Computed values

Task: estimate the r²SCAN+rVV10 result for Rb3PaU2As6 (C2/m).
Answer: density-of-states mass of conduction electrons 20 m₀, 300 K effective density of conduction-band states NC 2.3e+21 cm^-3, energy offset of the next same-spin conduction band 0.00 eV, hole eff. mass 2.4 m₀, effective hole mass for density of states calculations 7.4 m₀ and effective density of states in the valence band at 300 K 5.1e+20 cm^-3

Q: What does r2SCAN meta-GGA give for CuSmSrS₃ (Pnma, No. 62)?
A: The density-of-states mass of conduction electrons is 0.72 m₀, the 300 K effective density of conduction-band states NC is 1.5e+19 cm^-3, the energy difference between the first and second conduction bands is 0.26 eV, the hole eff. mass is 1.3 m₀, the effective hole mass for density of states calculations is 1.5 m₀ and the effective density of states in the valence band at 300 K is 4.8e+19 cm^-3.

Task: estimate the r2SCAN meta-GGA result for SrBa₅O₆ (C2/m, No. 12).
Answer: density-of-states mass of conduction electrons 1.1 m₀, 300 K effective density of conduction-band states NC 2.7e+19 cm^-3, energy difference between the first and second conduction bands 0.82 eV, hole eff. mass 1.2 m₀, effective hole mass for density of states calculations 3.0 m₀ and effective density of states in the valence band at 300 K 1.3e+20 cm^-3

Task: estimate the r²SCAN+rVV10 result for C6H4Cl2CuN2 (P21/c).
Answer: density-of-states mass of conduction electrons 3.9 m₀, 300 K effective density of conduction-band states NC 1.9e+20 cm^-3, energy offset of the next same-spin conduction band 0.00 eV, separation between Ec↑ and Ec↓ 1.15 eV, hole eff. mass 3.2 m₀ and effective hole mass for density of states calculations 3.7 m₀

Q: What does r²SCAN+U+rVV10 give for Mn₂HgCs₃Br₉ (R3m, No. 160)?
A: The density-of-states mass of conduction electrons is 0.64 m₀, the 300 K effective density of conduction-band states NC is 1.3e+19 cm^-3, the energy offset of the next same-spin conduction band is 0.66 eV, the hole eff. mass is 1.8 m₀, the effective hole mass for density of states calculations is 4.4 m₀ and the effective density of states in the valence band at 300 K is 2.3e+20 cm^-3.

Task: estimate the r²SCAN+U result for CoSr₂RbO₄ (Cmcm, No. 63).
Answer: density-of-states mass of conduction electrons 16 m₀, 300 K effective density of conduction-band states NC 1.5e+21 cm^-3, energy offset of the next same-spin conduction band 0.00 eV, hole eff. mass 5.7 m₀, effective hole mass for density of states calculations 12 m₀ and effective density of states in the valence band at 300 K 1.1e+21 cm^-3

Q: What does r2SCAN meta-GGA give for BiCO₃F (P6̄2m, No. 189)?
A: The density-of-states mass of conduction electrons is 1.5 m₀, the 300 K effective density of conduction-band states NC is 4.4e+19 cm^-3, the energy difference between the first and second conduction bands is 0.80 eV, the hole eff. mass is 3.6 m₀, the effective hole mass for density of states calculations is 13 m₀ and the effective density of states in the valence band at 300 K is 1.1e+21 cm^-3.

Q: What does r2SCAN meta-GGA give for beta-UCdO₄?
A: The density-of-states mass of conduction electrons is 11 m₀, the 300 K effective density of conduction-band states NC is 9.7e+20 cm^-3, the energy difference between the first and second conduction bands is 0.07 eV, the hole eff. mass is 4.2 m₀, the effective hole mass for density of states calculations is 6.7 m₀ and the effective density of states in the valence band at 300 K is 4.4e+20 cm^-3.

Task: estimate the r²SCAN+U result for CaNiTi2O6 (C2/c).
Answer: density-of-states mass of conduction electrons 13 m₀, 300 K effective density of conduction-band states NC 1.2e+21 cm^-3, energy offset of the next same-spin conduction band 0.00 eV, separation between Ec↑ and Ec↓ 0.02 eV, hole eff. mass 3.7 m₀ and effective hole mass for density of states calculations 4.2 m₀

Task: estimate the r²SCAN+rVV10 result for Cs₄GeS₄ (P4₂/nmc, No. 137).
Answer: density-of-states mass of conduction electrons 1.2 m₀, 300 K effective density of conduction-band states NC 3.4e+19 cm^-3, energy difference between the first and second conduction bands 0.01 eV, hole eff. mass 2.5 m₀, effective hole mass for density of states calculations 6.4 m₀ and effective density of states in the valence band at 300 K 4.1e+20 cm^-3

Q: What does r²SCAN+U give for Mg2MnVO6 (P1)?
A: The density-of-states mass of conduction electrons is 5.7 m₀, the 300 K effective density of conduction-band states NC is 3.4e+20 cm^-3, the energy offset of the next same-spin conduction band is 0.50 eV, the separation between Ec↑ and Ec↓ is 0.62 eV, the hole eff. mass is 2.0 m₀ and the effective hole mass for density of states calculations is 1.4 m₀.

Task: estimate the r²SCAN+rVV10 result for WLiKS₄ (P2₁/m, No. 11).
Answer: density-of-states mass of conduction electrons 1.5 m₀, 300 K effective density of conduction-band states NC 4.7e+19 cm^-3, energy difference between the first and second conduction bands 0.26 eV, hole eff. mass 1.4 m₀, effective hole mass for density of states calculations 2.0 m₀ and effective density of states in the valence band at 300 K 7.1e+19 cm^-3

Task: estimate the r2SCAN meta-GGA result for AgPuMo2O8 (I-4).
Answer: density-of-states mass of conduction electrons 6.0 m₀, 300 K effective density of conduction-band states NC 3.7e+20 cm^-3, energy offset of the next same-spin conduction band 0.02 eV, separation between Ec↑ and Ec↓ 0.13 eV, hole eff. mass 36 m₀ and effective hole mass for density of states calculations 17 m₀

Q: What does r2SCAN meta-GGA give for Cd3BeS4 (P-43m)?
A: The density-of-states mass of conduction electrons is 0.21 m₀, the 300 K effective density of conduction-band states NC is 2.4e+18 cm^-3, the energy difference between the first and second conduction bands is 1.74 eV, the hole eff. mass is 1.3 m₀, the effective hole mass for density of states calculations is 4.8 m₀ and the effective density of states in the valence band at 300 K is 2.7e+20 cm^-3.

Q: What does r²SCAN+rVV10 give for MgRb₂Se₂ (Ibam, No. 72)?
A: The density-of-states mass of conduction electrons is 0.27 m₀, the 300 K effective density of conduction-band states NC is 3.6e+18 cm^-3, the energy difference between the first and second conduction bands is 1.58 eV, the hole eff. mass is 1.9 m₀, the effective hole mass for density of states calculations is 2.1 m₀ and the effective density of states in the valence band at 300 K is 7.6e+19 cm^-3.

Task: estimate the r2SCAN meta-GGA result for Rb3NaV2O7 (C2/m).
Answer: density-of-states mass of conduction electrons 8.6 m₀, 300 K effective density of conduction-band states NC 6.3e+20 cm^-3, energy difference between the first and second conduction bands 0.00 eV, hole eff. mass 5.8 m₀, effective hole mass for density of states calculations 5.7 m₀ and effective density of states in the valence band at 300 K 3.4e+20 cm^-3

Q: What does r²SCAN+rVV10 give for AuK₃S₂ (R3̄c, No. 167)?
A: The density-of-states mass of conduction electrons is 0.77 m₀, the 300 K effective density of conduction-band states NC is 1.7e+19 cm^-3, the energy difference between the first and second conduction bands is 0.60 eV, the hole eff. mass is 10 m₀, the effective hole mass for density of states calculations is 20 m₀ and the effective density of states in the valence band at 300 K is 2.2e+21 cm^-3.

Task: estimate the r²SCAN+rVV10 result for TlRbCs₂I₄ (P2/m, No. 10).
Answer: density-of-states mass of conduction electrons 0.88 m₀, 300 K effective density of conduction-band states NC 2.1e+19 cm^-3, energy difference between the first and second conduction bands 0.59 eV, hole eff. mass 3.0 m₀, effective hole mass for density of states calculations 4.9 m₀ and effective density of states in the valence band at 300 K 2.7e+20 cm^-3

Q: What does r2SCAN meta-GGA give for KNa3Np2S6 (C2/m)?
A: The density-of-states mass of conduction electrons is 19 m₀, the 300 K effective density of conduction-band states NC is 2e+21 cm^-3, the energy offset of the next same-spin conduction band is 0.08 eV, the hole eff. mass is 4.4 m₀, the effective hole mass for density of states calculations is 6.6 m₀ and the effective density of states in the valence band at 300 K is 4.2e+20 cm^-3.

Task: estimate the r²SCAN+rVV10 result for Cl₅F (Cm, No. 8).
Answer: density-of-states mass of conduction electrons 5.3 m₀, 300 K effective density of conduction-band states NC 3e+20 cm^-3, energy difference between the first and second conduction bands 0.21 eV, hole eff. mass 3.9 m₀, effective hole mass for density of states calculations 6.4 m₀ and effective density of states in the valence band at 300 K 4.1e+20 cm^-3

Task: estimate the r²SCAN+rVV10 result for MgNa₂GeBr₆ (R3, No. 146).
Answer: density-of-states mass of conduction electrons 1.9 m₀, 300 K effective density of conduction-band states NC 6.7e+19 cm^-3, energy difference between the first and second conduction bands 0.59 eV, hole eff. mass 5.3 m₀, effective hole mass for density of states calculations 11 m₀ and effective density of states in the valence band at 300 K 9.7e+20 cm^-3

Task: estimate the r2SCAN meta-GGA result for Ti₂Sr₂SbAsOF₂ (I4mm, No. 107).
Answer: density-of-states mass of conduction electrons 1.0 m₀, 300 K effective density of conduction-band states NC 2.5e+19 cm^-3, energy offset of the next same-spin conduction band 0.29 eV, hole eff. mass 0.42 m₀, effective hole mass for density of states calculations 1.6 m₀ and effective density of states in the valence band at 300 K 5.2e+19 cm^-3

Q: What does r²SCAN+U give for VZrO₄ (I4₁md, No. 109)?
A: The density-of-states mass of conduction electrons is 1.4 m₀, the 300 K effective density of conduction-band states NC is 4e+19 cm^-3, the energy offset of the next same-spin conduction band is 0.00 eV, the separation between Ec↑ and Ec↓ is 0.85 eV, the hole eff. mass is 2.3 m₀ and the effective hole mass for density of states calculations is 3.1 m₀.

Task: estimate the r2SCAN meta-GGA result for LaBiO3 (R-3).
Answer: density-of-states mass of conduction electrons 0.82 m₀, 300 K effective density of conduction-band states NC 1.9e+19 cm^-3, energy difference between the first and second conduction bands 1.25 eV, hole eff. mass 2.7 m₀, effective hole mass for density of states calculations 4.1 m₀ and effective density of states in the valence band at 300 K 2.1e+20 cm^-3